First-principles data

InSbSnS (R3m), Hg substituting for In, 1 in 8 by DFT (r2SCAN) -> a 4.771 Å, unit-cell edge length c 18.87 Å, mean distance between the dopant and its 4 nearest neighbours 2.803 Å, volume change per atom 0.363 %
hexagonal YbAgBi (P6₃mc), indium substituting for bismuth (In_Bi), 1 of 12 replaced by optB86b-vdW -> DOS near EF (about ±0.4 eV) 0.190 states/eV per atom
monoclinic Bi₂Sb₄SeTe₈ (Cm) by rev-vdW-DF2 -> atomic volume 32.9 Å³ per atom
rhombohedral Cs₄RbCuSb₂ (R-3m), (10-10) surface, film thickness 9.1 Å by DFT (r2SCAN) -> E_vac − EF 1.37 eV
YVO3 (Pnma), Cl substituting for O (5-fold site), 1 in 24 by DFT (PBEsol) -> energy of substitution 4.26 eV
monoclinic SnSe₃ (P2₁/m) by rMS-RPBEl (remark: doubtful: it relaxed to a cell whose proportions differ from the given one's by over 8%) -> atomic volume 31.6 Å³ per atom
In2SnBi2 (C2/m), Tl substituting for In (2-fold site), 1 in 12 by BEEF-vdW (remark: doubtful) -> DOS near EF (about ±0.4 eV) 0.461 states/eV per atom
monoclinic MgBeCdSe₃ (Cc) by DFT (r2SCAN) -> formation energy from the elements -1.02 eV/atom
CrVO4-type AlPO₄, neutral vacant phosphorus site (Va_P), 48-atom simulation cell, with respect to the elemental phases by hybrid DFT (HSE06) (remark: doubtful: it includes the strain energy of another functional's geometry) -> ΔEf 15.49 eV
La2InGa (P4/mmm) by PET-OMat-S (machine-learned potential) -> bulk elastic modulus 49 GPa
orthorhombic Cd₃HgSeS₃ (Amm2) by DFT (PBEsol) -> atomic volume 25.8 Å³ per atom
monoclinic Ba₄In₂O (P2₁/m) by N12 -> DOS near EF (about ±0.4 eV) 0.824 states/eV per atom
HfSnS2 (R-3m) by HSE12s -> DOS near EF (about ±0.4 eV) 0.393 states/eV per atom
tetragonal NbMoO₄ (I-4m2) by DFT (r2SCAN) -> atomic volume 11.3 Å³ per atom
orthorhombic CoNi₃Al₄ (Pmmm), silver substituting for nickel (Ag_Ni) (site 1 of 2), 8.33% Ag doping by DFT (r2SCAN) -> DOS near EF (about ±0.4 eV) 0.424 states/eV per atom, spin polarization ratio near the Fermi energy -14.29 %, net spin magnetisation per cell 3.723 μB, highest spin magnetic moment among all atomic sites 0.944 μB
orthorhombic TaRu₆Al₅ (Cmmm), neutral vacant ruthenium site (Va_Ru) (next to 6 Al, 6 Ru and 2 Ta), 36-atom simulation cell, with respect to the elemental phases by hybrid DFT (HSE06) (remark: doubtful: it includes the strain energy of another functional's geometry) -> ΔEf 2.36 eV
tetragonal YbCuAs₂ (P4/nmm), (100) surface, film thickness 9.7 Å by r2SCAN+SOC -> computed VBM–CBM gap 0.00 eV
tetragonal Mg₂AgGaS₄ (I-42m) by DFT (PBEsol) (remark: doubtful) -> harmonic mean of the directional hole effective masses 2.033 m₀
tetragonal Cd₂SnPbP₄ (I-4) by optB88-vdW -> bulk elastic modulus 51 GPa
tetragonal WGe₂ (I4/mmm), gold substituting for tungsten (Au_W), 1 of 9 replaced by DFT-LDA (remark: doubtful: it includes the strain energy of another functional's geometry) -> energy of substitution 2.13 eV
orthorhombic Mg₃Zn₄O₇ (Imm2), lanthanum substituting for magnesium (La_Mg) (site 2 of 2), 1 of 6 replaced by hybrid DFT (HSE06) (remark: doubtful: it includes the strain energy of another functional's geometry) -> energy of substitution 0.43 eV
stannite Cu2CdSnS4 (I-42m), Hg substituting for Cd, 1 in 4 by MACE-MPA-0+D3(BJ) (machine-learned potential) -> energy of substitution 0.88 eV
triclinic ordered Sr₀.₂₅Ca₁.₇₅Ni (P1) by DFT (r2SCAN) -> atomic volume 29.9 Å³ per atom
rhombohedral CrRu₂Sn (R-3m), iron substituting for chromium (Fe_Cr), 1 of 8 replaced by revTPSS (remark: doubtful: the average over energy may be far from the value at the Fermi level itself, and can even change the other way) -> DOS near EF (about ±0.4 eV) 0.332 states/eV per atom
monoclinic Ba₄Ca₈AlPb₃ (Cm) by r2SCAN+rVV10 -> DOS near EF (about ±0.4 eV) 0.644 states/eV per atom
rhombohedral MoSSe (R3m) by HSE06+D3 -> atomic volume 18.9 Å³ per atom
monoclinic Gd₂SCl₄ (C2/c), (001) surface, film thickness 10.3 Å by DFT (PBEsol) -> γ_surf 0.60 J m⁻²
trigonal TiTa₃Nb₂C₃ (P3m1), neutral vacant titanium site (Va_Ti), periodic cell with 36 atoms by optB88-vdW -> DOS near EF (about ±0.4 eV) 0.502 states/eV per atom
Heusler MnIr₂Ga, chromium substituting for manganese (Cr_Mn), 1 of 8 replaced by BEEF-vdW (remark: doubtful: it includes the strain energy of another functional's geometry) -> energy of substitution 0.29 eV
orthorhombic KAs (P2₁2₁2₁), (001) surface, film thickness 17.3 Å by WC (remark: doubtful: it includes the strain energy of another functional's geometry) -> γ_surf 0.23 J m⁻²
tetragonal Ba₂Pt₃AgSn₄ (P-4m2), neutral vacant platinum site (Va_Pt) (5-fold site), 30-atom simulation cell, with respect to the elemental phases by DFT (PBEsol) -> ΔEf 2.01 eV
TiNbMoS6, sheet by WC (remark: doubtful: it includes the strain energy of another functional's geometry) -> formation energy from the elements -1.04 eV/atom